Calculated properties

- rhombohedral germanium telluride: rev-vdW-DF2 E − E_rocksalt -18.13 meV atom⁻¹
- lithium chloride in P6₃/mmc, hexagonal: PET-OMAD-S+D3(BJ) (machine-learned potential) E − E_rocksalt 116.9 meV atom⁻¹
- barium sulfide in F-43m, cubic: DFT-LDA E − E_rocksalt 319.6 meV atom⁻¹
- lanthanum arsenide in P6₃/mmc, hexagonal, started as NiAs type: LAK E − E_rocksalt 188.3 meV atom⁻¹
- tin selenide in F-43m, cubic: PBEsol0 (remark: doubtful: it includes the strain energy of another functional's geometry) E − E_rocksalt 356.5 meV atom⁻¹
- zinc blende vanadium nitride: DFT-LDA (remark: doubtful) E − E_rocksalt 236.9 meV atom⁻¹
- orthorhombic germanium monosulfide: LDA (VWN) (remark: doubtful: it includes the strain energy of another functional's geometry) E − E_rocksalt -17.77 meV atom⁻¹
- alpha-germanium selenide: MACE-MPA-0 (machine-learned potential) (remark: doubtful: it includes the strain energy of another functional's geometry) E − E_rocksalt -14.37 meV atom⁻¹
- scandium nitride in P6₃/mmc, hexagonal, started as NiAs type: GGA-PBEsol E − E_rocksalt 351.7 meV atom⁻¹
- yttrium nitride in P6₃/mmc, hexagonal, started as wurtzite: PET-OMAD-S (machine-learned potential) E − E_rocksalt 116.1 meV atom⁻¹
- wurtzite magnesium oxide: GGA-PBE E − E_rocksalt 69.85 meV atom⁻¹
- rock salt silver chloride in Fm-3m, cubic, started as P21/m: GFN1-xTB (tight binding) E − E_rocksalt 0.02 meV atom⁻¹
- sodium chloride in P6₃/mmc, hexagonal: optB88-vdW (remark: doubtful: it includes the strain energy of another functional's geometry) E − E_rocksalt 67.52 meV atom⁻¹
- wurtzite CuCl in P63mc: GFN1-xTB (tight binding) E − E_rocksalt -45.43 meV atom⁻¹
- zinc blende niobium nitride: PET-OMAD-S (machine-learned potential) E − E_rocksalt 319.7 meV atom⁻¹
- scandium arsenide in P6₃/mmc, hexagonal, started as wurtzite: GGA-PBE (remark: doubtful: it includes the strain energy of another functional's geometry) E − E_rocksalt 208.7 meV atom⁻¹